DFT results

Q: What does ωB97X-D3(BJ) give for the product complex of the gas-phase protolysis Ir(Me-amd)(CO)2 + HCOOH → Ir(HCOO)(CO)2 + HMe-amd (singlet; HMe-amd: N,N'-dimethylacetamidine, Me-amd: N,N'-dimethylacetamidinate)?
A: The interatomic distance R(Ir-N) for the bond cleaved during the reaction is 2.10 Å, the MBO(Ir–N) for the bond broken during the reaction is 0.49, the interatomic distance R(H-O) for the bond cleaved during the reaction is 3.10 Å, the MBO(H–O) for the bond broken during the reaction is 0.00, the distance between the Ir and O atoms that become bonded in the reaction is 2.07 Å and the Ir-O Mayer bond order (bond formed by the reaction) is 0.51.

Q: What does ωB97X-D3(BJ) give for the gas-phase silylation Ir(Me-amd)(CO)2 + Si2H6 → Ir(SiH3)(CO)2 + SiH3N(C(CH3)(NCH3))(CH3) (Me-amd: N,N'-dimethylacetamidinate)?
A: The length of the first reactant's iridium–nitrogen bond undergoing reaction is 2.08 Å, the Mayer bond order of the reacting Ir-N bond in the first reactant is 1.02, the q<sub>Hirshfeld</sub>(Ir) in the first reactant is 0.06 e, the Si-Si bond length (reacting bond, second reactant) is 2.33 Å, the Mayer bond order of the reacting Si–Si bond in the second reactant is 0.95 and the net atomic charge of the reacting Si in reactant 2 by Hirshfeld partitioning is 0.2 e.